clean Mo(110), surface Mo atom (bonded to 10 Mo, and to C and Al of the adsorbate; 0.1 Å above the adsorbate-free surface's top heavy atom) beside reacted AlMe2Cl (split into C2H6Al (on Mo) and Cl (on Mo)), coverage 0.89 per nm² by r²SCAN on r²SCAN+rVV10 geometries (remark: other products may be lower) → initial-state Bader charge of Mo (no core hole) 0.07 e, Bader charge on Mo in the core-hole state, including the charge of the hole -0.39 e
oxygen vacancy in TiN(001)/a-Al2O3/TiN(001) stack with oxygen content raised by 5.2 atoms per nm², 5.9 Å from the electrode's outer plane at interface 1, in the amorphous Al2O3, at a site bonded to 3 Al, 8.6×10¹³ per cm² by hybrid DFT (HSE06) (remark: one site in one model) → stable charge state for E_F at the electrode Fermi level 2 e, Bader electron transfer from the defect to the electrode 0.69, shortest Al-Al distance across the vacancy 4.18 Å
an extra Sb atom in amorphous InGaZnO4, charge +5, mean over cells by r²SCAN+rVV10 on r²SCAN geometries (remark: not checked against measurements; a learned potential made the glass; a saddle is unconfirmed; a lower path may be missing) → activation barrier for moving 10 Å from the ground-state site 5.52 eV
hydroxylated α-cristobalite SiO2(101) (4.9 OH/nm², single silanols), etch step (*O)3SiCl + HF(g) + H2O(g) → (*O)3SiF + HCl(g) + H2O(g) (HF replacing Cl, with H2O as the proton's relay), 1.63 nm² cell by r²SCAN+rVV10 (remark: not checked against measurements) → coadsorption energy E_coads of both reactant molecules (negative = bound) -1.30 eV, energy of reaction for infinitely separated reactants and products -0.43 eV, energy of reaction for the most favourable site examined, with reactants and products at infinite separation -0.53 eV
amorphous phase of In-Ga-Zn-O with 5:1:6 cation stoichiometry, Zn atom (bonded to 5 O; 2.70 Å from the defect) at interstitial H (charge -1; as a hydroxyl; nearest metals In at 2.5 Å, In at 2.6 Å, Zn at 2.6 Å, Zn at 2.7 Å and In at 2.9 Å) by HSE06 on r²SCAN geometries (remark: such values missed their lab check; a learned potential made the glass; it may ionize in a larger cell; metals trap two of the electrons, and in HSE06 such forms are almost never as stable as charge +1; includes a lasting rearrangement of the glass) → ⁶⁷Zn quadrupole coupling constant (C_Q) -14.4 MHz
cubic boron nitride (BN) [F-43m, No. 216], Shockley partial of 90° character, Burgers vector 1/6⟨112⟩, line along ⟨110⟩, glide plane (111), lowest core structure found, dipole array with cores 12 Å apart by HSE06 on r²SCAN geometries (remark: not checked against measurements; a split core, whose energy depends on the cell) → total energy per unit length of dislocation line, E_core + E_el + E_SF, B/N core average 2.244 eV/Å
neutral aqueous hydrolysis of In(OH)2(H2O)–NHIn(OH)2(H2O) (a cluster mimicking InN) at the In–N bond, 3 further explicit waters, in pure water, hydrolysis by ωB97M-V/SMD//B3LYP-D4 (remark: this method missed its lab check; includes the metal's uptake of water; the metal may hold too few waters; forms with a further bridge, which can be much lower, were left out) → reactant complex (RC) electronic energy relative to infinitely separated reactants -92.2 kJ mol⁻¹, ΔE‡ for In–N cleavage relative to separated reactants -31.1 kJ mol⁻¹, product complex (PC) electronic energy relative to infinitely separated reactants -90.1 kJ mol⁻¹
the transition state of the gas-phase ligand exchange WF6 + Al(CH3)3 → W(CH3)F5 + Al(CH3)2F, singlet path by ωB97X-D3(BJ) → length of the forming Al–F bond 1.97 Å, Mayer bond order between the bond-forming Al and F atoms 0.31